tetragonal WOBr4 (tungsten(VI) oxytetrabromide) in I4 / B3PW91 / calculated minimum direct energy gap 2.139 eV
tetragonal Mn2B (dimanganese boride) in I4/mcm, P = 8 GPa / r²SCAN / unit-cell edge length a 4.986 angstrom / unit-cell parameter c 4.039 angstrom / calculated density 7.982 g/cc / mean nearest-neighbour (NN) spacing 2.094 angstrom / shortest B–X distance (X in the first shell) 2.019 angstrom / distance from boron to the furthest atom in its first coordination sphere 2.132 angstrom [measured: Mn2B (CuAl2 type (C16), I4/mcm) at ambient pressure: a = 5.15, c = 4.21 Å; Mn2B (tetragonal, I4/mcm) at ambient pressure: density = 7.2 g/cm³ (298 K)]
NbW2CrN2 in P4mm / MACE-MPA-0 (machine-learned potential) / incompressibility 319 GPa
rhombohedral Fe2Sb3 in R-3c, biaxial ε_∥ = +1.5%, (0001) plane / HSE06 (remark: doubtful) / strain energy per atom 2.721 meV per atom / average in-plane stress (σ_xx + σ_yy)/2 (tensile > 0) 1.396 GPa